acetic acid adsorbed on Pt(111), with a quarter layer of O in fcc hollows (2×2), intact molecule, surface coverage 0.94 nm^-2 / r2SCAN+rVV10 (remark: at best metastable, as a reacted form is lower in r2SCAN+rVV10) / shortest adsorbate–surface O–Pt distance: 2.19 Å / shortest H···O hydrogen-bond distance in O-H···O, adsorbate as donor: 1.64 Å / maximum change in C–O bond length upon adsorption: -0.052 Å / maximum change in O–H bond length upon adsorption: 0.029 Å / largest Δd(C-C) on adsorption: -0.004 Å